Simulation summary

Task: estimate the r2SCAN meta-GGA result for TiV2Ga3 [Cmmm] (-1.2% [010] uniaxial strain).
Answer: unit-cell parameter a 3.818 angstrom, b-axis lattice constant 11.16 angstrom, cell parameter along the c axis 4.003 angstrom, density 6.986 g cm⁻³, mean NN distance 2.636 angstrom and d_min(Ga–first shell) 2.644 angstrom

Q: What does r2SCAN meta-GGA give for MgNi2Al [P4/mmm]?
A: The unit-cell parameter a is 2.873 angstrom, the density is 5.499 g cm⁻³, the mean NN distance is 2.504 angstrom and the mean bond length at the Ni site for 13-fold coordination is 2.668 angstrom.

Q: What does r2SCAN meta-GGA give for Au2AgZn [P4mm]?
A: The unit-cell parameter a is 3.038 angstrom, the cell parameter along the c axis is 7.165 angstrom, the density is 14.25 g cm⁻³ and the mean NN distance is 2.736 angstrom.

Task: estimate the HSE06 hybrid DFT result for K4H2ClBr [P2/m] (at 6 GPa).
Answer: unit-cell parameter a 6.961 angstrom, b-axis lattice constant 3.974 angstrom, cell parameter along the c axis 6.883 angstrom, density 2.529 g cm⁻³ and mean NN distance 2.734 angstrom

Q: What does r2SCAN meta-GGA give for In2AlAs2Sb [I-4m2]?
A: The unit-cell parameter a is 4.323 angstrom, the cell parameter along the c axis is 18.29 angstrom, the density is 5.133 g cm⁻³, the mean NN distance is 2.605 angstrom, the d_min(As–first shell) is 2.513 angstrom and the maximum first-shell As–neighbour separation r_max is 2.657 angstrom.

Q: What does r2SCAN meta-GGA give for SrIrNiZn [R3m]?
A: The unit-cell parameter a is 4.230 angstrom, the cell parameter along the c axis is 15.67 angstrom, the density is 8.284 g cm⁻³ and the mean NN distance is 2.591 angstrom.

Task: estimate the GGA-PBEsol result for InAu2AsS4 [P1] (at a pressure of 4 GPa).
Answer: unit-cell parameter a 6.282 angstrom, cell parameter along the c axis 6.104 angstrom, density 7.441 g cm⁻³, mean NN distance 2.333 angstrom, d_min(As–first shell) 2.279 angstrom and maximum first-shell As–neighbour separation r_max 2.318 angstrom

Q: What does rVV10 give for TaN2F4 [P-1]?
A: The unit-cell parameter a is 3.446 angstrom, the b-axis lattice constant is 4.600 angstrom, the cell parameter along the c axis is 7.434 angstrom, the density is 4.021 g cm⁻³, the mean NN distance is 1.726 angstrom and the d_min(N–first shell) is 1.105 angstrom.

Task: estimate the r2SCAN meta-GGA result for CsHBrI [Pm].
Answer: unit-cell parameter a 5.846 angstrom, b-axis lattice constant 4.988 angstrom, cell parameter along the c axis 6.068 angstrom, density 3.254 g cm⁻³, mean NN distance 2.204 angstrom and ∠(a, c) of the conventional cell 100.7 °

Task: estimate the r2SCAN meta-GGA result for VMo2 [I4/mmm].
Answer: unit-cell parameter a 3.095 angstrom, cell parameter along the c axis 9.282 angstrom, density 9.068 g cm⁻³ and mean NN distance 2.674 angstrom

Task: estimate the GGA-PBEsol result for LaIrGa3 [I4mm].
Answer: unit-cell parameter a 4.291 angstrom, cell parameter along the c axis 10.54 angstrom, density 9.243 g cm⁻³ and mean NN distance 2.606 angstrom

Q: What does r2SCAN meta-GGA give for Pb2MgSSe2 [Imm2] (+1.5% uniaxial strain along [100])?
A: The unit-cell parameter a is 4.153 angstrom, the b-axis lattice constant is 5.949 angstrom, the cell parameter along the c axis is 12.52 angstrom, the density is 6.749 g cm⁻³, the mean NN distance is 2.848 angstrom and the d_min(S–first shell) is 2.670 angstrom.

Task: estimate the r²SCAN+D3(BJ) result for Ga4Al4TeSe7 [P3m1] (-2% [11-20] uniaxial strain).
Answer: unit-cell parameter a 3.785 angstrom, cell parameter along the c axis 32.81 angstrom, density 4.409 g cm⁻³, mean NN distance 2.452 angstrom, d_min(Ga–first shell) 2.418 angstrom and maximum first-shell Ga–neighbour separation r_max 2.584 angstrom

Task: estimate the r2SCAN meta-GGA result for SrScPt2Zn [I-4m2].
Answer: unit-cell parameter a 4.211 angstrom, cell parameter along the c axis 11.95 angstrom, density 9.216 g cm⁻³ and mean NN distance 2.787 angstrom

Task: estimate the r2SCAN meta-GGA result for Cu3VS2Te2 [Cmm2].
Answer: unit-cell parameter a 7.799 angstrom, b-axis lattice constant 8.202 angstrom, cell parameter along the c axis 5.619 angstrom, density 5.182 g cm⁻³ and mean NN distance 2.323 angstrom

Q: What does r²SCAN+D3(BJ) give for CTe2 [Pa-3] (at a pressure of 1.5 GPa)?
A: The unit-cell parameter a is 7.232 angstrom, the density is 4.693 g cm⁻³, the mean NN distance is 1.902 angstrom, the d_min(Te–first shell) is 1.902 angstrom, the maximum first-shell Te–neighbour separation r_max is 1.902 angstrom and the ΔV/V0 is -12.56 %.